Simulation summary

We ran r2SCAN on Chevrel Mo3Se4 (remark: on (10−11)) and found that its potential of zero charge in r2SCAN is 0.41 V and its double layer's capacitance in r2SCAN is 13.6 μF/cm².

When rhombohedral Pb2Pd3S2 (R-3m, No. 166) is calculated with r2SCAN (remark: on (0001)), the potential of zero charge in r2SCAN is -0.32 V and the double layer's capacitance in r2SCAN is 14.7 μF/cm².

We ran r2SCAN on tetragonal In3BiTe2 (I4/mmm, No. 139) (remark: on (110)) and found that its potential of zero charge in r2SCAN is -0.41 V and its double layer's capacitance in r2SCAN is 13.7 μF/cm².